Simulation summary

Task: estimate the r²SCAN result for Ba2ZnSn (Fm-3m) (remark: doubtful: it includes the strain energy of another functional's geometry).
Answer: E_form -0.52 eV per atom

Task: estimate the PBEsol result for the S_B defect in UCo4B (uranium cobalt boride) (P6/mmm) (25% S-doped) (remark: doubtful).
Answer: lattice parameter a 4.825 Å, length of lattice vector c 6.949 Å, average bond length at the dopant site (6 nearest neighbors) 2.128 Å and atomic volume change ΔΩ/Ω0 2.536 %

Q: What does HSE06 give for a (11-20)-oriented Sn2GeSe3 surface (P3m1) (8.2 Å thick layer)?
A: The calculated energy band gap is 1.27 eV.

Q: What does r²SCAN give for Mg8C8GeN15 (R3m) (close dopant pair)?
A: The calculated largest energy gap near the Fermi level is 1.556 eV and the calculated occupied-unoccupied gap is 1.156 eV.

Q: What does r²SCAN give for Mo3InS3 (molybdenum indium sulfide) (P63/m)?
A: The lattice parameter a is 8.716 Å, the length of lattice vector c is 4.433 Å, the density ρ is 5.681 g/cc, the average nearest-neighbor distance is 2.600 Å and the min. internuclear distance is 2.478 Å.

Task: estimate the PBEsol result for the (001) face of Li2O (lithium oxide) (P42/mnm) (18.4 Å thick layer).
Answer: ionization energy 4.90 eV

Task: estimate the optB88-vdW result for fischesserite (AuAg3Se2).
Answer: calculated occupied-unoccupied gap 0.000 eV

Q: What does PBEsol give for a (010)-oriented ordered Cd0.5Hg0.5Se surface (Cm) (10.8 Å thick layer)?
A: The surface formation energy is 0.27 J m-2.

Q: What does r²SCAN give for a (11-20)-oriented ordered Mg0.4Zn0.6Se0.4Te0.6 surface (R3m) (4.3 Å thick layer)?
A: The calculated energy band gap is 2.69 eV.

Q: What does SevenNet-l3i5 (machine-learned potential) give for the (100) surface of KScRu2O6 (Imm2) (8.4 Å film)?
A: The surface formation energy is 0.77 J m-2.

Task: estimate the HISS result for the (100) face of Pd2NiF8 (palladium nickel fluoride) (C2/m) (13.4 Å thick layer) (remark: not the ground state; doubtful).
Answer: net magnetization 0.24 Bohr magnetons per atom

Q: What does PBEsol give for K4NiPdTe4 (potassium nickel palladium telluride) (C2/m)?
A: The transverse sound velocity vt of the polycrystalline aggregate is 1.504 km s⁻¹ and the Debye temperature ΘD from the average sound velocity is 159.5 K.

Q: What does HSE06 give for Rh2B (rhodium boride) (Pnma)?
A: The mean density of states in a window of roughly ±0.4 eV centred on EF is 0.513 states/eV per atom.

Q: What does PBEsol give for the Br_B defect in hexagonal MgB2 (1/48 substitution)?
A: The mean density of states in a window of roughly ±0.4 eV centred on EF is 0.203 states/eV per atom.

Task: estimate the SG4 result for a (100)-oriented intermetallic Pd7In surface (I4/mmm) (5.9 Å thick layer).
Answer: workfunction 4.82 eV

Task: estimate the PET-OMat-S (machine-learned potential) result for intermetallic Mg4IrPtAl2 (P-6m2).
Answer: G_Hill 47.33 GPa, E_VRH 121.0 GPa, elastic stiffness constant C11 174.8 GPa, elastic stiffness constant C12 85.76 GPa, elastic stiffness constant C13 50.36 GPa and elastic stiffness constant C33 123.0 GPa